Calculated properties

The ligand transfer F* + SiBr4 → Br* + SiFBr3, which hands Br to a top Zn atom (originally bonded to 5 F) on ZnF2 surface with (110) orientation (1.65 nm² surface cell) was studied in ωB97M-V//r2SCAN+rVV10 (remark: r2SCAN+rVV10 missed its lab check on barriers; a more strongly bound state lies off this path), where its overall energy barrier, desorption included (largest energy rise from any state to any later state) equals 0.63 eV.